DFT results

Formula; Space group; System; Method; Density of states within about 0.4 eV of the Fermi level [states/eV per atom]
YIrBi; P31m; V_Bi⁰, 27 atoms/cell; GGA-PBEsol; 0.477
Sr₂PtNi₃Ge₄; P-4m2; -; HSE12; 0.358